Q: What does HSE06 hybrid DFT give for Si(001)/ZrSi₂(010) heterointerface with B atoms occupying Si sites (2D concentration of 1.69×10¹⁴ atoms per cm²) (remark: the contact is strongly strained; the reference site may not be converged; a lone dopant may differ; an idealized interface; the same calculation in r2SCAN failed its lab check)?
A: The E_seg (from bulk Si) is -0.86 eV, the bulk-to-interface segregation energy ΔE_seg (ZrSi₂ bulk reference) is -0.79 eV and the site energy inside ZrSi₂ with respect to that inside Si is -0.07 eV.

Q: What does HSE06 hybrid DFT give for Si(111)/TiSi(001) heterointerface with P atoms occupying Si sites (2D concentration of 1.95×10¹⁴ atoms per cm²) (remark: the contact is strongly strained; an idealized interface; the same calculation in r2SCAN failed its lab check)?
A: The E_seg (from bulk Si) is -1.37 eV, the bulk-to-interface segregation energy ΔE_seg (TiSi bulk reference) is -0.53 eV and the site energy inside TiSi with respect to that inside Si is -0.84 eV.

Q: What does HSE06 hybrid DFT give for Si(001)/Er₃Si₅(112̄1) heterointerface with As atoms occupying Si sites (2D concentration of 1.69×10¹⁴ atoms per cm²) (remark: a lone dopant may differ; an idealized interface; the same calculation in r2SCAN failed its lab check)?
A: The E_seg (from bulk Si) is -1.39 eV, the bulk-to-interface segregation energy ΔE_seg (Er₃Si₅ bulk reference) is -0.53 eV and the site energy inside Er₃Si₅ with respect to that inside Si is -0.87 eV.

Task: estimate the r2SCAN meta-GGA result for Si in place of Al or Ga at the interface of AlAs on GaAs(001) (0.78×10¹⁴ per cm²).
Answer: bulk-to-interface segregation energy ΔE_seg (GaAs bulk reference) 0.06 eV and bulk-to-interface segregation energy ΔE_seg (AlAs bulk reference) -0.05 eV

Task: estimate the r2SCAN meta-GGA result for S-for-Si substitution at the TiSi₂(311)/Si(111) interface, TiSi₂ in the C54 phase (2D concentration of 1.3×10¹⁴ atoms per cm²) (remark: the contact is strongly strained; a lone dopant may differ; an idealized interface; this method failed its lab check).
Answer: E_seg (bulk C54-TiSi₂ → interface) -0.68 eV

Task: estimate the r2SCAN meta-GGA result for Sn replacing Si at the interface between C49-TiSi₂(021) and Si(110) (2D concentration of 0.6×10¹⁴ atoms per cm²) (remark: the contact is strongly strained; an idealized interface; this method failed its lab check).
Answer: E_seg (from bulk Si) -0.62 eV and difference in dopant formation energy, interface minus bulk C49-TiSi₂ -1.05 eV

Task: estimate the HSE06 hybrid DFT result for F in an interstitial position at the interface of a C54-phase TiSi₂(311) film with Si(111) (2D concentration of 1.3×10¹⁴ atoms per cm²) (remark: another sort of site lies lower; the contact is strongly strained; an idealized interface; the same calculation in r2SCAN failed its lab check).
Answer: E_seg (from bulk Si) -1.38 eV, E_seg (bulk C54-TiSi₂ → interface) -2.26 eV and energy cost of moving the dopant from bulk silicon into bulk C54-phase TiSi₂ 0.89 eV

Task: estimate the HSE06 hybrid DFT result for Pt dopant on the interfacial Sc site of the ScSi(010)/Si(001) contact (2D concentration of 1.69×10¹⁴ atoms per cm²) (remark: another sort of site lies lower; an idealized interface; the same calculation in r2SCAN failed its lab check).
Answer: bulk-to-interface segregation energy ΔE_seg (ScSi bulk reference) -0.91 eV

Task: estimate the r2SCAN meta-GGA result for the bromine interstitial defect at the interface formed by Si₀.₇₅Ge₀.₂₅ on the (001) face of silicon (2D concentration of 0.84×10¹⁴ atoms per cm²) (remark: the alloy is an ordered stand-in).
Answer: E_seg (from bulk Si) -0.04 eV and bulk-to-interface segregation energy ΔE_seg (Si₀.₇₅Ge₀.₂₅ bulk reference) 0.03 eV

Task: estimate the r2SCAN meta-GGA result for W dopant on the interfacial Mo site of the MoSi₂(110)/Si(001) contact (2D concentration of 1.12×10¹⁴ atoms per cm²) (remark: an idealized interface; this method failed its lab check).
Answer: bulk-to-interface segregation energy ΔE_seg (MoSi₂ bulk reference) -0.03 eV and n-type SBH modulation by the interfacial dopant, relative to the undoped contact 0.00 eV

Q: What does HSE06 hybrid DFT give for Al in place of Ge or Si at the interface of SiO2 on Si0.75Ge0.25(001) (1.66×10¹⁴ per cm²) (remark: an idealized interface; this method failed its lab check)?
A: The bulk-to-interface segregation energy ΔE_seg (Si₀.₇₅Ge₀.₂₅ bulk reference) is -0.90 eV.

Task: estimate the r2SCAN meta-GGA result for La substituting for Ti at the C49-TiSi₂(021)/Si(110) interface (2D concentration of 0.6×10¹⁴ atoms per cm²) (remark: the contact is strongly strained; an idealized interface; this method failed its lab check).
Answer: difference in dopant formation energy, interface minus bulk C49-TiSi₂ -3.28 eV

Q: What does r2SCAN meta-GGA give for boron occupying Ge or Si lattice sites at the interface of germanium on (110)-oriented silicon (2D concentration of 1.59×10¹⁴ atoms per cm²)?
A: The E_seg (from bulk Si) is -0.40 eV, the E_seg (from bulk Ge) is 0.13 eV and the E(impurity in Ge) − E(impurity in Si) is -0.53 eV.

Q: What does HSE06 hybrid DFT give for Cd replacing Al or Ga at the interface of Al₀.₅Ga₀.₅As grown on GaAs(001) (2D concentration of 1.56×10¹⁴ atoms per cm²)?
A: The bulk-to-interface segregation energy ΔE_seg (GaAs bulk reference) is 0.01 eV, the bulk-to-interface segregation energy ΔE_seg (Al₀.₅Ga₀.₅As bulk reference) is -0.04 eV and the impurity energy difference (Al₀.₅Ga₀.₅As bulk minus GaAs bulk) is 0.05 eV.

Q: What does r2SCAN meta-GGA give for Zn in place of Ga or In at the interface of TiN(001) on In0.5Ga0.5As(001) (1.44×10¹⁴ per cm²) (remark: an idealized interface; this method failed its lab check on Si and Ge)?
A: The bulk-to-interface segregation energy ΔE_seg (In₀.₅Ga₀.₅As bulk reference) is -0.33 eV.

Q: What does r2SCAN meta-GGA give for Na_i at the Ge/Si₀.₂₅Ge₀.₇₅(001) heterointerface (2D concentration of 0.79×10¹⁴ atoms per cm²) (remark: the alloy is an ordered stand-in)?
A: The bulk-to-interface segregation energy ΔE_seg (Si₀.₂₅Ge₀.₇₅ bulk reference) is -0.02 eV and the E_seg (from bulk Ge) is -0.01 eV.